crystal  symmetry  theory  E_form [eV atom⁻¹]
CsCl-type TiTc  -  DFT (PBE)  -0.48
TbMgPt  P-62m  r2SCAN meta-GGA  -1.03
Cs2Sn2O3  Pmn2_1  r2SCAN+rVV10  -1.61
KTeF5  P4/nmm  r2SCAN meta-GGA  -2.57